According to DFT (LDA), trigonal Cd3SiS2F6 (space group P-3m1, trigonal) (in the Hg3SiS2F6 lattice) has a theoretical bandgap energy of 2.88 eV.

At the DFT-r2SCAN level, PdPtSi2 (space group P4mm) (-0.5% uniaxial strain along [100]) shows a lattice constant c of 4.954 Å, a ρ of 10.35 g/cc, a mean NN distance of 2.433 Å, a d_min(Si–first shell) of 2.429 Å, a first-shell Si bond distance (max.) of 2.544 Å and a mean transverse strain ε_trans of 0.182 %.

At the r²SCAN-L level, hexagonal intermetallic Au2AgCu2In (space group P-6m2, hexagonal) (remark: doubtful: it includes the strain energy of another functional's geometry) shows a formation enthalpy of 0.02 eV per atom.

According to r²SCAN+SOC, rhombohedral intermetallic MgHf2Pt4Zn (space group R-3m, rhombohedral) has a mean atomic volume of 16.6 Å³/atom.

At the DFT-PBEsol level, rhombohedral Pb8Si7C (space group R3m, rhombohedral) (in the Sn8Si7C lattice) shows a DOS within ~0.4 eV of EF of 0.234 states/eV per atom.

At the r²SCAN+rVV10 level, monoclinic BiAs2ScSe2Te4 (space group Pm, monoclinic) shows a formation enthalpy of -0.40 eV per atom.

At the DFT-r2SCAN level, tetragonal intermetallic Zr8Pt (space group I4/mmm, tetragonal) shows a ρ of 7.845 g/cc, a mean NN distance of 2.990 Å, a cell parameter a of 10.78 Å, a lattice constant c of 3.367 Å and an average distance from the Zr site to the atoms in its nearest-neighbour shell of 3.196 Å.

According to DFT-r2SCAN, UCuGa (space group P63/mmc) has a mean atomic volume of 17.7 Å³/atom.

At the PET-OMAD-S (machine-learned potential) level, monoclinic VNi2Si (vanadium nickel silicide) (space group P2_1/m, monoclinic) (under 5 GPa pressure) shows a mean atomic volume of 11.1 Å³/atom.

According to DFT-PBEsol, cubic intermetallic HfIr7 (space group Fm-3m, cubic) has a B0 of 345 GPa.

At the DFT-HSE06 level, rhombohedral HfZr2Ti2O10 (hafnium zirconium titanium oxide) (space group R3m, rhombohedral) (under 15 GPa pressure) shows a theoretical bandgap energy of 3.44 eV.

According to DFT-PBEsol, Fe2CoAl2Ga2 (space group Fmmm) (-4.5% biaxial strain in the (001) plane) has a theoretical bandgap energy of 0.00 eV.

According to DFT-HSE06, Ta7In (space group Cmmm) (at 9 GPa) has a theoretical bandgap energy of 0.00 eV.

At the r²SCAN-L level, tetragonal B7NP6 (space group I-4m2, tetragonal) (+1.5% biaxial strain parallel to (001)) shows an effective mass of electrons of 0.36 m₀.

According to DFT-HSE06, monoclinic Na5InF8 (sodium indium fluoride) (space group C2/m, monoclinic) has a theoretical bandgap energy of 6.71 eV.

According to DFT-r2SCAN, Ti2NbWC3 (space group Cm) (+2.4% biaxial strain in the (001) plane, other dimensions held) has a mean NN distance of 2.122 Å, a d_min(C–first shell) of 2.103 Å and a first-shell C bond distance (max.) of 2.238 Å.

At the PET-OMAD-S (machine-learned potential) level, tetragonal Ba2AlO4 (barium aluminum oxide) (space group I4/mmm, tetragonal) shows a mean atomic volume of 14.4 Å³/atom.

At the BEEF-vdW level, Fe5Co2Ni (space group I4/mmm) shows a magnetic moment of 2.18 μ_B/atom.

At the DFT-PBEsol level, monoclinic Zr2CoSb (zirconium cobalt antimonide) (space group P2_1/m, monoclinic) shows a DOS within ~0.2 eV of EF of 0.766 states/eV per atom, a Hill shear modulus of 60.03 GPa, a Hill-averaged Young's modulus of 156.4 GPa, a Poisson's ratio (Hill) of 0.303, a polycrystalline longitudinal elastic wave velocity vl of 5.199 km/s and a transverse acoustic velocity vT in polycrystalline form of 2.764 km/s.

According to SCAN, tetragonal BaPb2GaO4F (space group I4/mcm, tetragonal) has a theoretical direct band gap of 2.356 eV.

According to DFT-PBEsol, tetragonal Na2HgSnSe4 (sodium mercury tin selenide) (space group I-42m, tetragonal) has a mean atomic volume of 24.8 Å³/atom.

At the PET-OMAD-S (machine-learned potential) level, CuAsSe4 (space group C2/m) (+5.4% shear strain between [100] and [010]) shows an energy difference ΔE with respect to the unstrained lattice of -4.767 meV atom⁻¹ and a shear stress of 0.210 GPa.

According to mBEEF, hexagonal intermetallic MoCu3 (space group P6_3/mmc, hexagonal) (remark: doubtful: it includes the strain energy of another functional's geometry) has a structural energy difference relative to the Pmmn form of 0.11 meV atom⁻¹.

At the MS1 level, tetragonal intermetallic Ti4Ni5Ga (space group P4/mmm, tetragonal) shows a DOS within ~0.2 eV of EF of 0.999 states/eV per atom.